Calculated properties

* HfTaB2 (space group P4/mmm): r²SCAN+rVV10 D(E) averaged from about 0.2 eV below to about 0.2 eV above E_F 0.297 states/eV per atom, average electron speed at the Fermi level 8.303 10⁵ m/s
* niobium disulphide (space group P4₂/mnm, No. 136): vdW-DF-C09 D(E) averaged from about 0.2 eV below to about 0.2 eV above E_F 0.497 states/eV per atom
* TaNb (space group Pm-3m), (110) surface, 11.6 Å film: RPBE D(E) averaged from about 0.2 eV below to about 0.2 eV above E_F 1.342 states/eV per atom
* tetragonal CrB (space group I41/amd), (110) surface, 4.1 Å film: DFT (PBEsol) (remark: doubtful) D(E) averaged from about 0.2 eV below to about 0.2 eV above E_F 0.700 states/eV per atom
* HfZrC₂ (space group P4/nmm, No. 129): DFT (PBEsol) D(E) averaged from about 0.2 eV below to about 0.2 eV above E_F 0.144 states/eV per atom
* FeB-type TiSi (space group Pnma), (001) surface, 12.5 Å film: DFT (PBEsol) D(E) averaged from about 0.2 eV below to about 0.2 eV above E_F 0.801 states/eV per atom
* HfNiSi₄ (112̄0) surface (space group R3̄m, No. 166), slab thickness = 7.3 Å: optB88-vdW D(E) averaged from about 0.2 eV below to about 0.2 eV above E_F 0.437 states/eV per atom
* CoAl₆ (001) surface (space group C2/m, No. 12), slab thickness = 6.3 Å: DFT (PBE) D(E) averaged from about 0.2 eV below to about 0.2 eV above E_F 0.532 states/eV per atom
* CuO (space group P42/mmc): r2SCAN meta-GGA D(E) averaged from about 0.2 eV below to about 0.2 eV above E_F 0.554 states/eV per atom, average electron speed at the Fermi level 2.953 10⁵ m/s
* RuFe₂Pd (110) surface (space group P4/mmm, No. 123), slab thickness = 8.4 Å: DFT (PBEsol) (remark: not the ground state) D(E) averaged from about 0.2 eV below to about 0.2 eV above E_F 1.463 states/eV per atom, spin polarization around the Fermi energy -6.93 %, largest atomic spin magnetic moment 3.018 μ_B
* Co₂ZrSi₂ (100) surface (space group I4/mmm, No. 139), slab thickness = 5.6 Å: DFT (PBE) D(E) averaged from about 0.2 eV below to about 0.2 eV above E_F 1.044 states/eV per atom
* CoNiSi₂, thin (010)-oriented layer, around 12 Å in thickness, indices relative to the ordered structure's axes, outermost Co exchanged for Ru: DFT (PBE) D(E) averaged from about 0.2 eV below to about 0.2 eV above E_F 0.381 states/eV per atom
* C14 zirconium dialuminide (101̄0) surface, slab thickness = 4.6 Å: r2SCAN meta-GGA D(E) averaged from about 0.2 eV below to about 0.2 eV above E_F 0.809 states/eV per atom
* B2 TiRu (110) surface (space group Pm3̄m, No. 221), slab thickness = 13.1 Å: r2SCAN meta-GGA D(E) averaged from about 0.2 eV below to about 0.2 eV above E_F 0.575 states/eV per atom
* Pt2PBr (space group R3m): PBE+rVV10L D(E) averaged from about 0.2 eV below to about 0.2 eV above E_F 0.226 states/eV per atom, average electron speed at the Fermi level 3.589 10⁵ m/s
* nickel monosilicide (001) surface (space group Pmmn, No. 59), slab thickness = 4.7 Å: DFT (PBE) D(E) averaged from about 0.2 eV below to about 0.2 eV above E_F 0.361 states/eV per atom